Calculated properties

Task: estimate the hybrid DFT (HSE06) result for the (100) surface plane of monoclinic GaAg2Sr2 (space group #15) (20.0 Å film).
Answer: calculated band gap 0.0 eV

Task: estimate the DFT (r2SCAN) result for the (0001) surface plane of trigonal In2Mg7 (space group #162) (7.8 Å film).
Answer: calculated band gap 0.0 eV

Task: estimate the hybrid DFT (HSE06) result for the (100) surface plane of tetragonal silver tantalate (8.3 Å film).
Answer: calculated band gap 3.6 eV

Q: What does r2SCAN+D3(BJ) give for an atomically thin sheet of orthorhombic SnZrS3Se (space group #31) (5 layers)?
A: The calculated band gap is 0.3 eV.

Task: estimate the hybrid DFT (HSE06) result for monoclinic AuScBaTe3 (space group #11).
Answer: calculated band gap 0.7 eV

Task: estimate the hybrid DFT (HSE06) result for the (001) surface plane of orthorhombic Nb11Ta (space group #71) (14.8 Å film).
Answer: calculated band gap 0.0 eV

Q: What does WC give for tetragonal RhBaGe3 (space group #107)?
A: The calculated band gap is 0.0 eV.

Task: estimate the hybrid DFT (HSE06) result for the (110) surface plane of tetragonal Au2YMg (space group #123) (4.8 Å film).
Answer: calculated band gap 0.0 eV